With HSE06 on r²SCAN+rVV10 geometries, we obtain for the polar Pca2₁ phase of Hf$_{0.5}$Zr$_{0.5}$O$_{2}$ with 6.25 cat.% Al and 6.25 cat.% P (fully relaxed, one Hf$_{14}$Zr$_{14}$Al$_{2}$P$_{2}$O$_{64}$ SQS, uniform switching through the tetragonal P4_2/nmc structure) (remark: not checked against measurements; the tetragonal structure is distorted; the reversed state isn't stable) a barrier to reach the tetragonal phase of 11.3 meV per formula unit.

With r²SCAN+rVV10, we obtain for the polar Pca2₁ phase of Hf$_{0.5}$Zr$_{0.5}$O$_{2}$ with 12.5 cat.% Al and 6.25 cat.% Mo (fully relaxed, one Hf$_{13}$Zr$_{13}$Al$_{4}$Mo$_{2}$O$_{64}$ SQS, uniform switching through the tetragonal P4_2/nmc structure) (remark: not checked against measurements; the tetragonal structure is distorted; the reversed state isn't stable) a barrier to reach the tetragonal phase of 12.8 meV per formula unit.